{"formula": "CaScAsF2", "sg": "P3m1", "xc": "r2SCAN", "formation energy [eV/atom]": -2.97}
{"formula": "Ca2SnGeTe4", "sg": "Imma", "case": "without spin polarization", "xc": "r²SCAN+rVV10", "formation energy [eV/atom]": -0.99}
{"formula": "Be7Al2SiB2O15", "sg": "R3m", "xc": "r2SCAN", "formation energy [eV/atom]": -2.82}
{"formula": "Cs4PbSnGe2", "sg": "I-4", "xc": "r2SCAN", "formation energy [eV/atom]": -0.35}
{"formula": "BiZrTe3", "sg": "R3m", "xc": "r²SCAN+D3", "formation energy [eV/atom]": -0.58}
{"formula": "NF3", "sg": "P-3", "xc": "r²SCAN+rVV10", "formation energy [eV/atom]": -0.56}
{"formula": "FePd", "sg": "I41/amd", "xc": "r2SCAN", "formation energy [eV/atom]": -0.07}
{"formula": "InAlF4", "sg": "Ima2", "xc": "PBE0", "formation energy [eV/atom]": -3.07}